First-principles data

* β-Si3N4(0001) slab carrying 6.0 OH and 6.0 NH surface groups per nm², reaction Ru(chd)(CO)3 → Ru(chd)(CO)2* + CO (Ru(chd)(CO)3 = tricarbonyl(1,3-cyclohexadiene)ruthenium), cell footprint 1.50 nm²: HSE06-D3(BJ)//r²SCAN+rVV10 (remark: r2SCAN+rVV10 missed its lab check on barriers; the slab has a lower form) reaction barrier from the adsorbed state 1.56 eV, energy of the transition state with respect to the separated reactants 0.89 eV
* Si0.5Ge0.5(100)-2×1 with one H saturating the dangling bond of each dimer atom, etch step (*Ge)(*GeH)(*Si)Si(OH) + H2O(g) + H2O(g) → (*GeH)(*Si)Si(OH)2 + *GeH + H2O(g) (H2O breaking the Si-Ge back bond, with a second H2O as the proton's relay), silicon atom with starting bonds of 1.66 Å to oxygen, 2.36 Å to silicon and 2.40 and 2.47 Å to germanium, losing the 2.40 Å bond, 1.22 nm² simulation cell: HSE06-D3(BJ)//r²SCAN+rVV10 with a ωB97M-V cluster correction (remark: r2SCAN+rVV10 missed its lab check on barriers; one random arrangement of the alloy) activation energy Ea with respect to the adsorbed reactant state 1.70 eV, energy of the transition state with respect to the infinitely separated reactants 0.83 eV, activation energy of the reverse reaction starting from the adsorbed products 1.43 eV
* Ge(100)-(2×1), with one H on each dimer atom, reaction Ge-H* + SiH2Cl2 → Ge-SiH2Cl* + HCl, 1.28 nm² cell: ωB97M-V//r²SCAN+rVV10 (remark: r2SCAN+rVV10 missed its lab check on barriers) reaction barrier from the adsorbed state 1.97 eV, energy of the transition state with respect to the separated reactants 1.56 eV
* amorphous SiO2 with 4.1 OH per nm², carrying the product of O-H* + Mo(PhEt)2 → O-Mo(PhEt)(PhEt·H)*, reaction Mo(PhEt)(PhEt·H)* + H2 → Mo(PhEt·H)(H2)* + PhEt (with the co-reactant's H-H bond parted), 1.45 nm² cell: optB88-vdW//r²SCAN+rVV10 (remark: not checked against measurements; a lower path may exist; one patch of a glass that a learned potential made; the precursor's own reaction is doubtful; the slab has a lower form) reaction barrier from the adsorbed state 1.06 eV, energy of the transition state with respect to the separated reactants 0.96 eV
* bare (0001)-oriented α-Al2O3 surface, etch step *Al + *OH + HBr(g) → *Al-Br + H2O(g) (HBr turning OH into H2O; once the site has reacted with 1 HBr), computational cell spanning 1.37 nm² in the surface plane: HSE06-D3(BJ)//r²SCAN+rVV10 (remark: not checked against measurements; the barrier may be largely the molecule's release from another site) activation energy Ea with respect to the adsorbed reactant state 0.72 eV, energy of the transition state with respect to the infinitely separated reactants -0.30 eV, activation energy of the reverse reaction starting from the adsorbed products 0.67 eV, ΔE_overall (maximum of later-state minus earlier-state energy, incl. desorption) 1.56 eV
* Si(001)-(2×1) with SB steps having rebonded edges and H passivation away from the reaction site, reaction AsH2C(CH3)3(g) → AsHC(CH3)3* + H* (dissociative adsorption) at the two atoms of the upper terrace's last dimer (bare Si and bare Si), cell cross-section 4.73 nm² parallel to the surface: HSE06-D3(BJ)//r²SCAN+rVV10 (remark: r2SCAN+rVV10 missed its lab check on barriers) energy barrier measured from the adsorbed state 0.54 eV, ETS − E(separated reactants) -0.86 eV, activation energy for the back reaction 1.85 eV
* amorphous InGaZnO4 (6.9 OH/nm²), etch step *In + *OH + HF(g) + H2O(g) → *In-F + H2O(g) + H2O(g) (HF turning OH into H2O, with H2O as the proton's relay, with its F going to In), simulation cell with a 1.16 nm² cross-section parallel to the surface: r²SCAN+rVV10 (remark: not checked against measurements; a barrierless path may exist; a higher saddle may lie on the way; one patch of a glass that a learned potential made; the saddle covers only a later part of the step; the surface is metastable, as it has a lower form) energy barrier from the adsorbed state 0.15 eV, ETS − E_separated reactants -1.59 eV, max_(i<j) (Ej − Ei) along the reaction path, including desorption 1.33 eV
* AlN(0001) slab in which three of every four top aluminum atoms carry NH2 and the fourth carries NH3, reaction N-H* + Ru(C6H6)(chd) → N-Ru(C6H6)(chd·H)* (Ru(C6H6)(chd) = (benzene)(1,3-cyclohexadiene)ruthenium), cell footprint 1.00 nm²: rev-vdW-DF2//r²SCAN+rVV10 (remark: r2SCAN+rVV10 missed its lab check on barriers; a lower path may exist; the polar slab has an unscreened field) reaction barrier from the adsorbed state 2.42 eV, energy of the transition state with respect to the separated reactants 1.89 eV
* amorphous WO3 with 4.1 OH/nm² (model of the native oxide on W), reaction butanal → C4H7O* + H* (as an enolate), cell footprint 1.46 nm²: ωB97M-V//r²SCAN+rVV10 (remark: r2SCAN+rVV10 missed its lab check on barriers; a lower path may exist; one patch of a glass that a learned potential made) reaction barrier from the adsorbed state 1.64 eV, energy of the transition state with respect to the separated reactants 0.58 eV
* Mo(110) with 3.6 I per nm² on its terrace, etch step *MoI3 + *I → MoI4(g) (the Mo is an adatom, and takes I from the terrace), 1.12 nm² cell: r²SCAN+rVV10 (remark: not checked against measurements) Ea 0.22 eV, activation energy of the reverse reaction, measured from the adsorbed products 0.27 eV
* clean TiN(100), reaction Ru(tmm)(CO)3 → Ru(tmm)(CO)2* + CO* (Ru(tmm)(CO)3 = tricarbonyl(trimethylenemethane)ruthenium) at a full inhibitor layer of butanethiol (bound by BuSH → C4H9S* + ½ H2; 5.6 per nm²), cell footprint 1.78 nm²: rev-vdW-DF2//r²SCAN+rVV10 (remark: not checked against measurements; from a constrained structure, not a true saddle; its electronic state is in doubt; the inhibitors move aside, over an unknown barrier; the reference layer relaxed to a lower form) reaction barrier from the adsorbed state 6.01 eV
* chlorinated monoclinic HfO2(-111) bearing 2.3 terminal Cl nm⁻² and 6.9 bridging Cl nm⁻², etch step *HfCl3 + HCl(g) → *HfCl3-Cl + H (on 1 O) (HCl splitting its H-Cl bond), simulation cell with a 1.31 nm² cross-section parallel to the surface: HSE06-D3(BJ)//r²SCAN+rVV10 (remark: not checked against measurements; includes the strain of a crowded layer) energy barrier from the adsorbed state 1.48 eV, ETS − E_separated reactants 1.15 eV, energy barrier for the back reaction 0.30 eV, effective barrier, defined as the largest rise from any state to a later state 1.48 eV
* adsorbate-free W(110), reaction WF6 → WF5* + F* (dissociative adsorption), cell cross-section 1.13 nm² parallel to the surface: RPBE//r²SCAN+rVV10 (remark: r2SCAN+rVV10 missed its lab check on barriers; a barrierless path may exist) energy barrier measured from the adsorbed state 0.14 eV, ETS − E(separated reactants) -0.24 eV, activation energy for the back reaction 1.24 eV
* a-MoO3 with 4.1 OH/nm² (Mo native oxide model), reaction O-H* + butanal → O-(butanal·H)*, cell footprint 1.46 nm²: r²SCAN+rVV10 (remark: this method missed its lab check on barriers; from a constrained structure, not a true saddle; one patch of a glass that a learned potential made) reaction barrier from the adsorbed state 0.52 eV, energy of the transition state with respect to the separated reactants -0.55 eV
* bare copper(111), reaction HBpin → C6H12BO2* + H* (by C-H scission; HBpin = pinacolborane), cell footprint 0.88 nm²: r²SCAN+rVV10 (remark: this method missed its lab check on barriers) reaction barrier from the adsorbed state 1.39 eV, energy of the transition state with respect to the separated reactants 0.66 eV
* fluorinated monoclinic ZrO2(-111), with 18.0 F per nm², ligand transfer F* + TiCl4 → Cl* + TiFCl3, which hands Cl to a top Zr atom (originally bonded to 5 F and 3 O), 1.33 nm² cell: HSE06-D3(BJ)//r²SCAN+rVV10 (remark: r2SCAN+rVV10 missed its lab check on barriers; a higher saddle may lie on the way; a lower path may exist; the starting site has a lower form; the surface is metastable, as it has a lower form) energy barrier from the adsorbed state 0.86 eV, ETS − E_separated reactants -0.27 eV, activation energy of the reverse reaction, measured from the adsorbed products 0.38 eV